First-principles data

crystal  case  functional  remark  surface stress component parallel to the 13.45 Å lattice vector (positive = tensile) [N/m]  surface stress component perpendicular to the 13.45 Å axis (positive in tension) [N/m]  absolute shear surface stress along the 13.45 Å lattice vector [N/m]
unsupported (1̄11) nanosheet comprising 5 cationic layers of m-Hf₀.₅Zr₀.₅O₂ (P21/c)  Hf and Zr in alternate planes, 2×1 cell, bare  r²SCAN+rVV10  not checked against measurements  3.76  2.30  0.13